Sc2ZrNiIr2Al3 (space group Amm2), 193Ir Mössbauer spectrum / DFT (r2SCAN) / quadrupole splitting (Ir): 5.03 mm/s / field gradient Vzz (Ir): 32.2 ×10²¹ V/m² / field gradient's asymmetry (Ir): 0.30